Calculated properties

We ran dielectric-dependent PBE0 on an a-Be0.6La0.4O1.2 gate dielectric on 4H-SiC (remark: a learned potential made the glass) and found that its calculated insulator gap is 6.147 eV.
We ran HSE06 with spin–orbit coupling on Al0.375Ga0.625P0.625Sb0.375/MgS1−xSex (x = 0.375), strained to AlAs (110) and found that its hole barrier from the first layer into the second is 2.351 eV, its calculated first layer's gap is 1.444 eV and its calculated second layer's gap is 3.942 eV.